First-principles data

According to MVS, sodium hexafluorobismuthate (space group P312, trigonal) has a computed bandgap of 4.38 eV.
According to M06, TaLa2NaS6 (space group P2_1/c, monoclinic) has a computed bandgap of 2.84 eV.
At the GGA-PBEsol level, ordered Sn0.375Ge0.25Si0.375 (space group P3m1, trigonal) (under 1 GPa pressure) shows a computed bandgap of 0.00 eV.
According to PBE0, ordered PbS0.375Se0.5Te0.125 (space group R3m, rhombohedral) has a computed bandgap of 1.39 eV.
According to GGA-PBEsol, AgZnZrHf (space group P4mm, tetragonal) (fixed HfZrAuAg cell) has a computed bandgap of 0.00 eV.
At the HSE level, GaB3N4 (space group Pm) (on the lattice of ScB3N4) shows a computed bandgap of 2.82 eV.
At the GGA-PBEsol level, In3TaS4 (space group I-43m) shows a computed bandgap of 1.85 eV.
According to revPBE0, LaBaS2F (space group P4/nmm, tetragonal) ((100) plane strained biaxially by +0.5%) has a computed bandgap of 2.18 eV.
At the GGA-PBEsol level, ScRbTe2 (space group R-3m, rhombohedral) (-1% axial strain in the [1-100] direction) shows a computed bandgap of 0.64 eV.
According to LDA, CaGeTe2 (space group P4/mmm) has a computed bandgap of 0.65 eV.
According to HSE, Cs2InAs (space group Amm2) has a computed bandgap of 0.68 eV.
According to GGA-PBEsol, Zn2TiSnO6 (space group R3) has a computed bandgap of 2.68 eV.